Crystal; Space group; System; Method; Remark; Result
an extra Na atom in borophosphosilicate glass with three B and two P to 14 Si; -; charge +1, mean over cells' lowest sites; r2SCAN; the glass is a bond-switching model; "q_Bader(Na) 0.92 e; total spin moment of the cell 0 μ_B"
lone sodium (Na) atom on free-standing pristine monolayer h-BN, lattice stretched 2% in both in-plane directions; -; as adsorbed; r2SCAN+rVV10; -; "q_Bader(Na) 0.11 e; Hirshfeld spin moment of Na 0.83 μ_B; total spin moment of the cell 1 μ_B; nearest-neighbor Na–B distance 3.85 Å; nearest-neighbor Na–N distance 3.86 Å"
Na adatom on free-standing graphene with a divacancy; -; as adsorbed; r2SCAN+rVV10; -; "q_Bader(Na) 0.91 e; Hirshfeld spin moment of Na 0.00 μ_B; total spin moment of the cell 0 μ_B; nearest-neighbor Na–C distance 2.58 Å"
α-quartz SiO₂; -; N_O-Naᵢ, charge 0, atom: Na with 5 O at 2.19 to 2.64 Å, 1 N at 2.32 Å and 3 Si at 2.79 to 2.82 Å, part of the defect; r2SCAN; -; ground-state partial charge on sodium from Bader analysis 0.86 e
one sodium atom on free-standing monolayer 1H-WSe₂ with oxygen in place of one selenium of the upper face; -; adsorption from the upper side, relaxed; r2SCAN+rVV10; -; "q_Bader(Na) 0.92 e; nearest-neighbor Na–O distance 2.19 Å; nearest-neighbor Na–Se distance 3.06 Å; nearest-neighbor Na–W distance 3.37 Å"
single interstitial Na atom in a-Si₄O₅N₂; -; q = +1, mean over supercells; r2SCAN; a learned potential made the glass; "Bader charge of sodium (Na) at the saddle point of the diffusion hop 0.92 e; total magnetic moment at the transition state of migration 0 μ_B; nearest-neighbour distance of Na at the migration saddle point 2.38 Å; transition-state strain energy of the glass matrix for migration 0.41 eV"
Si; Fd-3m; interstitial sodium at an extrinsic stacking fault (ESF) on the (111) plane, net charge +1 e; r2SCAN (VASP); -; "net Bader charge on Na at the most stable site in or next to the fault 0.8 e; minimum Na–Si separation for the most stable site at or adjacent to the fault 2.628 Å; QTAIM charge of Na at a site remote from the fault 0.8 e; smallest sodium–silicon separation well away from the fault 2.502 Å"
an extra Na atom in organosilicate glass (SiCOH) with two methyl groups to three Si; -; charge 0, mean over cells' lowest sites; r2SCAN; "the glass is a bond-switching model; charge or spin leaves the guest in some cells"; "q_Bader(Na) 0.54 e; total spin moment of the cell 1 μ_B"
one sodium atom on free-standing monolayer 1H-WS₂ with oxygen in place of one sulfur of the upper face; -; as adsorbed, bottom-side approach; r2SCAN+rVV10; -; "q_Bader(Na) 0.91 e; nearest-neighbor Na–S distance 2.75 Å"
an extra Na atom in amorphous Ta2N; -; relaxed from the largest voids, mean over sites; r2SCAN; a learned potential made the glass; "q_Bader(Na) at the lowest-barrier saddle point 0.76 e; Bader volume of Na at the transition state of the easiest hop 6.9 Å³; Na magmom at the transition state of the easiest hop 0.0 μ_B; first-neighbor distance of Na at the saddle of the hop with the lowest activation energy 2.14 Å"
TiN; Fm-3m; Na_Ti defect; r2SCAN; -; "Na Bader charge 0.81 e; local magnetic moment on Na 0.0 μ_B; relaxation volume 1.9 Å³; shortest Na-N interatomic distance 2.21 Å"
NiAl; Pm-3m; vacancy-mediated Na diffusion, on the Ni sublattice, in a pair with one Ni vacancy; r2SCAN; -; "sodium Bader net charge in the minimum-energy state 0.70 e; m_Na, lowest-energy state 0.0 μ_B; relaxation volume in the lowest-energy state 6.8 Å³; shortest Na-Al distance in the lowest-energy state 2.60 Å; shortest Na-Ni distance in the lowest-energy state 2.87 Å"
Ru; P6₃/mmc; vacancy-mediated Na diffusion, on the Ru sublattice, in a pair with one Ru vacancy; r2SCAN; -; "sodium Bader net charge in the minimum-energy state 0.73 e; m_Na, lowest-energy state 0.0 μ_B; relaxation volume in the lowest-energy state -0.6 Å³; shortest Na-Ru distance in the lowest-energy state 2.63 Å"
single interstitial Na atom in a-SiO₂; -; q = +1, mean over supercells; r2SCAN; a learned potential made the glass; "Bader charge of Na at the start of migration 0.92 e; N↑ − N↓ in the initial state of migration 0 μ_B; nearest-neighbor distance of Na in the initial state of migration 2.41 Å; E_strain of the glass (initial state of migration) 0.35 eV"
ZrN; Fm-3m; Na migration by the vacancy mechanism, on Zr's site, paired with a vacancy of Zr; r2SCAN; -; "sodium Bader net charge in the minimum-energy state 0.82 e; m_Na, lowest-energy state 0.0 μ_B; relaxation volume in the lowest-energy state -3.3 Å³; shortest Na-N distance in the lowest-energy state 2.36 Å"
an extra Na atom in amorphous SiBCN with 8% H; -; charge +1, mean over cells; r2SCAN; the glass is a bond-switching model; "Bader charge of sodium (Na) at the saddle point of the diffusion hop 0.92 e; total magnetic moment at the transition state of migration 0 μ_B; nearest-neighbour distance of Na at the migration saddle point 2.45 Å; transition-state strain energy of the glass matrix for migration -0.18 eV"
Na adatom on a free-standing 1H-MoTe₂ monolayer containing a single top-layer Te vacancy; -; as adsorbed, bottom-side approach; r2SCAN+rVV10; -; "q_Bader(Na) 0.85 e; Hirshfeld spin moment of Na 0.01 μ_B; total spin moment of the cell 1 μ_B; nearest-neighbor Na–Mo distance 3.29 Å"
single interstitial Na atom in a-Ta₅₀C₂₅N₂₅; -; largest interstitial voids as initial sites, relaxed, arithmetic mean over sites; r2SCAN; a learned potential made the glass; "q_Bader(Na) at the lowest-barrier saddle point 0.78 e; Bader volume of Na at the transition state of the easiest hop 7.0 Å³; Na magmom at the transition state of the easiest hop 0.0 μ_B; first-neighbor distance of Na at the saddle of the hop with the lowest activation energy 2.20 Å"